First-principles data

At the DFT (r2SCAN) level, L12 TiPt3 (Pm-3m) (+0.5% uniaxial strain along [001]) shows a D<sub>calc</sub> of 17.42 g cm⁻³, an average nearest-neighbor distance of 2.768 Å, a shortest Ti nearest-neighbour distance of 2.768 Å, a longest Ti–X distance (X = first-shell neighbor) of 2.777 Å and a strain averaged over the two transverse directions of -0.176 %.

At the r2SCAN+D3(BJ) level, C<sub>2</sub>H<sub>8</sub>ClNOSn (P-1) shows a D<sub>calc</sub> of 2.240 g cm⁻³, an average nearest-neighbor distance of 1.368 Å, an a-axis lattice constant of 5.630 Å, a lattice parameter b of 6.815 Å, a unit-cell edge length c of 8.796 Å and a Sn-site bond length averaged over the 2 nearest neighbours of 1.683 Å.

According to HSE06+D3, PS<sub>2</sub> (C2) has a D<sub>calc</sub> of 2.171 g cm⁻³, an average nearest-neighbor distance of 2.090 Å, an a-axis lattice constant of 13.52 Å, a lattice parameter b of 4.378 Å, a unit-cell edge length c of 11.74 Å and an angle between the a and c axes of the conventional cell of 123.2 deg.

At the DFT (r2SCAN) level, AgAlO<sub>4</sub>Sn (I-4) shows a D<sub>calc</sub> of 4.754 g cm⁻³, an average nearest-neighbor distance of 1.901 Å, an a-axis lattice constant of 5.152 Å, a unit-cell edge length c of 25.07 Å and a Sn-site bond length averaged over the 4 nearest neighbours of 1.955 Å.

According to DFT (r2SCAN), Zr4Cr3C2N5 (R3m) has a D<sub>calc</sub> of 6.627 g cm⁻³, an average nearest-neighbor distance of 2.198 Å, an a-axis lattice constant of 3.179 Å, a unit-cell edge length c of 52.81 Å and a Zr-site bond length averaged over the 6 nearest neighbours of 2.270 Å.

At the DFT (r2SCAN) level, Al<sub>6</sub>Ga<sub>2</sub>Ir (P-62m) shows a D<sub>calc</sub> of 5.541 g cm⁻³, an average nearest-neighbor distance of 2.558 Å, an a-axis lattice constant of 6.895 Å, a unit-cell edge length c of 3.592 Å and an Ir-site bond length averaged over the 9 nearest neighbours of 2.545 Å.

At the DFT (r2SCAN) level, Ag<sub>2</sub>CuInLa<sub>4</sub> (R-3m) shows a D<sub>calc</sub> of 7.145 g cm⁻³, an average nearest-neighbor distance of 3.173 Å, an a-axis lattice constant of 5.401 Å, a unit-cell edge length c of 26.21 Å and a Cu-site bond length averaged over the 8 nearest neighbours of 3.193 Å.

At the DFT (r2SCAN) level, Ba<sub>4</sub>Co (Fdd2) shows a D<sub>calc</sub> of 4.025 g cm⁻³, an average nearest-neighbor distance of 2.892 Å, an a-axis lattice constant of 14.71 Å, a lattice parameter b of 15.11 Å, a unit-cell edge length c of 9.029 Å and a Co-site bond length averaged over the 6 nearest neighbours of 3.047 Å.

According to DFT (PBEsol), FeGaIn (Pmmm) has a D<sub>calc</sub> of 7.982 g cm⁻³, an average nearest-neighbor distance of 2.507 Å, an a-axis lattice constant of 2.793 Å, a lattice parameter b of 4.015 Å, a unit-cell edge length c of 4.460 Å and an In-site bond length averaged over the 10 nearest neighbours of 2.811 Å.

According to HSE06+D3, In<sub>4</sub>S<sub>4</sub>SeTe (Cm) has a D<sub>calc</sub> of 5.228 g cm⁻³, an average nearest-neighbor distance of 2.544 Å, an a-axis lattice constant of 19.14 Å, a lattice parameter b of 3.890 Å, a unit-cell edge length c of 6.795 Å and an angle between the a and c axes of the conventional cell of 94.52 deg.

According to r2SCAN+D3(BJ), S<sub>4</sub>Se<sub>2</sub>Sn<sub>2</sub>Zr (C2/m) has a D<sub>calc</sub> of 4.663 g cm⁻³, an average nearest-neighbor distance of 2.600 Å, an a-axis lattice constant of 13.89 Å, a lattice parameter b of 3.704 Å, a unit-cell edge length c of 8.839 Å and an angle between the a and c axes of the conventional cell of 105.7 deg.

In experiments on Sc6WO12 (R-3), a = 9.21, c = 8.73 Å. According to DFT (r2SCAN), Sc6WO12 (R-3) has a D<sub>calc</sub> of 4.938 g cm⁻³, an average nearest-neighbor distance of 2.000 Å, an a-axis lattice constant of 9.269 Å, a unit-cell edge length c of 8.753 Å and a Sc-site bond length averaged over the 6 nearest neighbours of 2.134 Å.

According to DFT (PBEsol), Bi<sub>2</sub>RbTlZn<sub>2</sub> (P-3m1) has a D<sub>calc</sub> of 7.321 g cm⁻³, an average nearest-neighbor distance of 3.012 Å, an a-axis lattice constant of 4.685 Å, a unit-cell edge length c of 10.01 Å and a Bi-site bond length averaged over the 3 nearest neighbours of 2.725 Å.

According to DFT (r2SCAN), AlAsInN (Pmm2) has a D<sub>calc</sub> of 5.253 g cm⁻³, an average nearest-neighbor distance of 2.144 Å, an a-axis lattice constant of 3.447 Å, a lattice parameter b of 3.914 Å, a unit-cell edge length c of 5.407 Å and a N-site bond length averaged over the 4 nearest neighbours of 2.101 Å.

In experiments on O3Sc2 (body-centred cubic, Ia-3), the density is 3.864 g/cm³. At the DFT (r2SCAN) level, O<sub>3</sub>Sc<sub>2</sub> (Pbcn) shows a D<sub>calc</sub> of 4.019 g cm⁻³, an average nearest-neighbor distance of 2.073 Å, an a-axis lattice constant of 7.758 Å, a lattice parameter b of 5.346 Å, a unit-cell edge length c of 5.496 Å and a Sc-site bond length averaged over the 6 nearest neighbours of 2.140 Å.

At the DFT (PBEsol) level, Bi<sub>2</sub>CeNi<sub>2</sub>Sc (P-4m2) shows a D<sub>calc</sub> of 9.331 g cm⁻³, an average nearest-neighbor distance of 2.742 Å, an a-axis lattice constant of 4.492 Å, a unit-cell edge length c of 6.355 Å and a Sc-site bond length averaged over the 4 nearest neighbours of 2.723 Å.

According to DFT (PBEsol), HoIO<sub>4</sub>Sb<sub>2</sub> (P4/mmm) has a D<sub>calc</sub> of 7.411 g cm⁻³, an average nearest-neighbor distance of 2.353 Å, an a-axis lattice constant of 3.799 Å, a unit-cell edge length c of 9.304 Å and a Sb-site bond length averaged over the 4 nearest neighbours of 2.164 Å.

At the r2SCAN+D3(BJ) level, S<sub>4</sub>Se<sub>2</sub>V<sub>2</sub>W (P-6m2) shows a D<sub>calc</sub> of 5.557 g cm⁻³, an average nearest-neighbor distance of 2.416 Å, an a-axis lattice constant of 3.217 Å, a unit-cell edge length c of 19.07 Å and a V-site bond length averaged over the 6 nearest neighbours of 2.367 Å.

According to hybrid DFT (HSE06), F<sub>2</sub>I<sub>4</sub>K<sub>2</sub>Pb (I4/mmm) has a D<sub>calc</sub> of 4.157 g cm⁻³, an average nearest-neighbor distance of 2.838 Å, an a-axis lattice constant of 8.251 Å, a unit-cell edge length c of 9.751 Å and a K-site bond length averaged over the 12 nearest neighbours of 3.914 Å.

At the DFT (r2SCAN) level, Au<sub>4</sub>Cd<sub>3</sub>Ti<sub>2</sub> (P-3m1) shows a D<sub>calc</sub> of 12.45 g cm⁻³, an average nearest-neighbor distance of 2.826 Å, an a-axis lattice constant of 4.634 Å, a unit-cell edge length c of 8.755 Å and a Ti-site bond length averaged over the 14 nearest neighbours of 3.048 Å.

According to hybrid DFT (HSE06), GeTe<sub>2</sub> (P4<sub>1</sub>2<sub>1</sub>2) has a D<sub>calc</sub> of 5.156 g cm⁻³, an average nearest-neighbor distance of 2.579 Å, an a-axis lattice constant of 6.674 Å, a unit-cell edge length c of 9.483 Å and a Te-site bond length averaged over the 2 nearest neighbours of 2.602 Å.

According to hybrid DFT (HSE06), Pb2STe (R-3m) (R-3m order with 38% unlike pairs) has a D<sub>calc</sub> of 7.871 g cm⁻³, an average nearest-neighbor distance of 3.079 Å, an a-axis lattice constant of 4.407 Å and a unit-cell edge length c of 86.42 Å.

According to r2SCAN+rVV10, Pd<sub>2</sub>Se<sub>3</sub> (R-3m) has a D<sub>calc</sub> of 7.610 g cm⁻³, an average nearest-neighbor distance of 2.493 Å, an a-axis lattice constant of 3.753 Å, a unit-cell edge length c of 48.26 Å and a Se-site bond length averaged over the 3 nearest neighbours of 2.498 Å.

According to DFT (r2SCAN), Be<sub>8</sub>Ta<sub>3</sub>Zr (Fmmm) has a D<sub>calc</sub> of 8.242 g cm⁻³, an average nearest-neighbor distance of 2.260 Å, an a-axis lattice constant of 6.106 Å, a lattice parameter b of 7.339 Å, a unit-cell edge length c of 12.70 Å and a Zr-site bond length averaged over the 12 nearest neighbours of 2.636 Å.